Task: estimate the r2SCAN+rVV10 result for the (211) surface of Ag3Au3Ge10P12 (C2) (remark: may be polar).
Answer: surface energy 1.0 J/m2